Crystal; Space group; Case; Functional; Lowest optical phonon frequency at Γ (imaginary shown as negative) [1/cm]
WC-type niobium nitride; -; -; HSEsol; 562.7
Ge3 Hg4 Si1; R3m, rhombohedral; lattice fixed to that of Sn4SiGe3; DFT-r2SCAN; 12.61